Calculated properties

Q: What does r2SCAN meta-GGA give for Y<sub>5</sub>P in #166?
A: The computed bandgap is 0.0 eV.

Task: estimate the HSEsol result for MoKBr<sub>6</sub> in #166 (lattice parameters set to RbMoBr<sub>6</sub> values).
Answer: computed bandgap 1.0 eV

Task: estimate the r2SCAN meta-GGA result for Al<sub>2</sub>Pt<sub>3</sub>Ni<sub>2</sub>Nb in #156.
Answer: computed bandgap 0.0 eV

Q: What does DFT (PBEsol) give for Hg<sub>4</sub>SSe<sub>2</sub>Te in #121?
A: The computed bandgap is 0.0 eV.

Task: estimate the r²SCAN+D3(BJ) result for In<sub>3</sub>Se<sub>4</sub> in #166 (external pressure of 1 GPa).
Answer: computed bandgap 0.0 eV
In experiments on In3Se4 (phase not stated), the optical gap is 0.55 eV (approximate, self-doped n-type).

Task: estimate the HSE06 hybrid DFT result for Au<sub>5</sub>Mo in #10 (biaxially strained by +0.8% in the (001) plane).
Answer: computed bandgap 0.0 eV

Task: estimate the HSE12 result for CaPAsO<sub>6</sub> in #149.
Answer: computed bandgap 7.1 eV

Q: What does r²SCAN0 give for mercury tungstate in #63?
A: The computed bandgap is 3.3 eV.

Task: estimate the rev-vdW-DF2 result for Ag<sub>4</sub>PbCaGe<sub>2</sub>S<sub>8</sub> in #16.
Answer: computed bandgap 0.4 eV

Q: What does DFT (PBEsol) give for Ti2Nb2CN in P3m1?
A: The computed bandgap is 0.0 eV.

Q: What does HSE06 hybrid DFT give for CuInSTe in R3m?
A: The computed bandgap is 0.0 eV.

Q: What does r²SCAN0 give for ZrMo2O8 in P-3m1 (at 6 GPa)?
A: The computed bandgap is 5.4 eV.

Q: What does HSE06 hybrid DFT give for Ta<sub>2</sub>Ca<sub>3</sub>NaO<sub>9</sub> in #164?
A: The computed bandgap is 0.0 eV.

Task: estimate the GW (G₀W₀@r²SCAN) result for In<sub>3</sub>ZnAsTe<sub>4</sub> in #1 (P1 configuration, 44% heteroatomic pairs).
Answer: computed bandgap 1.4 eV

Task: estimate the HSEsol result for Sn<sub>3</sub>Ge<sub>2</sub> in #8 (+3.6% [100]/[010] shear strain).
Answer: computed bandgap 0.0 eV

Q: What does DFT (PBEsol) give for Co2Pt in P-3m1 (+2% biaxial strain in the (0001) plane, other dimensions held)?
A: The computed bandgap is 0.0 eV.

Task: estimate the revM11 result for SnZnSSe in #186 (biaxially strained by +0.5% in the (0001) plane).
Answer: computed bandgap 5.2 eV

Task: estimate the HSE06 hybrid DFT result for Mo3Cr5 in P4/mmm.
Answer: computed bandgap 0.0 eV

Q: What does HSEsol give for NiPdAuZn3 in I4/mmm (-1.5% biaxial strain in the (110) plane)?
A: The computed bandgap is 0.0 eV.

Task: estimate the HSE06 hybrid DFT result for α-cristobalite-like carbon dioxide.
Answer: computed bandgap 8.8 eV

Task: estimate the r2SCAN meta-GGA result for SnCu<sub>6</sub>O<sub>8</sub> in #225 (external pressure of 3 GPa).
Answer: computed bandgap 0.0 eV

Q: What does rVV10 give for C<sub>8</sub>H<sub>12</sub>S<sub>4</sub> in #2 (external pressure of 0.5 GPa)?
A: The computed bandgap is 1.3 eV.

Task: estimate the HSE06+D3(BJ) result for IFCl<sub>2</sub> in #2.
Answer: computed bandgap 2.8 eV

Task: estimate the HSE06 hybrid DFT result for MgPbSe2 in P4/mmm.
Answer: computed bandgap 0.0 eV

Q: What does HSE06 hybrid DFT give for CdMg<sub>2</sub>CaTe<sub>3</sub>Se in #1?
A: The computed bandgap is 1.7 eV.

Q: What does GLLB-SC give for C3IN in P21/m (at 3 GPa)?
A: The computed bandgap is 4.0 eV.

Q: What does DFT-LDA give for Sb3Ga3N5As in P3m1?
A: The computed bandgap is 0.0 eV.

Task: estimate the HSE06 hybrid DFT result for Al<sub>3</sub>Ga<sub>2</sub>Sb<sub>5</sub> in #8.
Answer: computed bandgap 1.4 eV

Q: What does LDA+SOC give for Tl<sub>6</sub>Pd in #123?
A: The computed bandgap is 0.0 eV.

Task: estimate the HSE06 hybrid DFT result for Sc<sub>2</sub>SbSe in #166 (biaxially strained by -1.2% in the (11-20) plane).
Answer: computed bandgap 0.0 eV

Q: What does DFT (PBEsol) give for ZnCsP in #187 (ε_[1-100] = -1.6%, uniaxial)?
A: The computed bandgap is 0.7 eV.

Q: What does DFT-LDA give for NiPd in #63 (FM ordering)?
A: The computed bandgap is 0.0 eV.